DFT results

NiSr4 [Pm-3m, #221] / r2SCAN / R(450 nm): 55 % / R(550 nm): 66 % / R(633 nm): 64 % / R(650 nm): 64 %
Ca2Ge2RhRu [P-4m2, #115] / r2SCAN / R(450 nm): 39 % / R(550 nm): 47 % / R(633 nm): 50 % / R(650 nm): 50 %
InSn4Te5 [Immm, #71] / r2SCAN+rVV10 / R(450 nm): 69 % / R(550 nm): 71 % / R(633 nm): 76 % / R(650 nm): 75 %
AlBaSn [Pnma, #62] / r2SCAN / R(450 nm): 47 % / R(550 nm): 45 % / R(633 nm): 43 % / R(650 nm): 43 %
CaCo2Ga5 [Immm, #71] / r2SCAN / R(450 nm): 43 % / R(550 nm): 49 % / R(633 nm): 54 % / R(650 nm): 55 %
Ba3Pt2Ga9 [Immm] / r2SCAN / R(450 nm): 54 % / R(550 nm): 55 % / R(633 nm): 58 % / R(650 nm): 58 %
GaMgSc [P6_3/mmc, #194] / r2SCAN / R(450 nm): 40 % / R(550 nm): 46 % / R(633 nm): 54 % / R(650 nm): 55 %
As2LaNi2 [I4/mmm, #139] / r2SCAN / R(450 nm): 46 % / R(550 nm): 40 % / R(633 nm): 54 % / R(650 nm): 56 %
Al4CoLa [Cmcm, #63] / r2SCAN / R(450 nm): 57 % / R(550 nm): 55 % / R(633 nm): 54 % / R(650 nm): 53 %
β-PtTi / r2SCAN / R(450 nm): 33 % / R(550 nm): 29 % / R(633 nm): 48 % / R(650 nm): 56 %
CuRuSn4 [I4/mcm, #140] / r2SCAN / R(450 nm): 58 % / R(550 nm): 56 % / R(633 nm): 53 % / R(650 nm): 52 %
BaGaSn [P-6m2, #187] / r2SCAN / R(450 nm): 37 % / R(550 nm): 46 % / R(633 nm): 46 % / R(650 nm): 44 %
Al4Cu3Sr2Zn [P-4m2, #115] / r2SCAN / R(450 nm): 60 % / R(550 nm): 63 % / R(633 nm): 69 % / R(650 nm): 70 %
Au2BiSr2 [Immm, #71] / r2SCAN+rVV10 / R(450 nm): 51 % / R(550 nm): 56 % / R(633 nm): 52 % / R(650 nm): 51 %
Au2P2S6 [C2/m, #12] / r2SCAN+rVV10 / R(450 nm): 20 % / R(550 nm): 22 % / R(633 nm): 22 % / R(650 nm): 23 %
CuIn3La3Rh2 [P-62m, #189] / r2SCAN / R(450 nm): 52 % / R(550 nm): 55 % / R(633 nm): 56 % / R(650 nm): 57 %
Au5Pt [Cmmm, #65] / r2SCAN / R(450 nm): 54 % / R(550 nm): 59 % / R(633 nm): 63 % / R(650 nm): 64 %
Cr2Mn2Fe2GeSi [P-4m2] / r2SCAN / R(450 nm): 52 % / R(550 nm): 57 % / R(633 nm): 61 % / R(650 nm): 61 %
PdPtTiZn [I-4m2, #119] / r2SCAN / R(450 nm): 47 % / R(550 nm): 54 % / R(633 nm): 53 % / R(650 nm): 53 %
AgAu3In4La2 [P-4m2, #115] / r2SCAN / R(450 nm): 45 % / R(550 nm): 51 % / R(633 nm): 59 % / R(650 nm): 59 %
NiAuGa [C2/m] / r2SCAN / R(450 nm): 49 % / R(550 nm): 59 % / R(633 nm): 65 % / R(650 nm): 66 %
Pd5Si3Sr2 [Ibam, #72] / r2SCAN / R(450 nm): 46 % / R(550 nm): 59 % / R(633 nm): 67 % / R(650 nm): 68 %
Ag5Au2Zn4 [C2/m, #12] / r2SCAN / R(450 nm): 65 % / R(550 nm): 73 % / R(633 nm): 86 % / R(650 nm): 87 %
YAg4Au [F-43m] / r2SCAN / R(450 nm): 52 % / R(550 nm): 59 % / R(633 nm): 56 % / R(650 nm): 57 %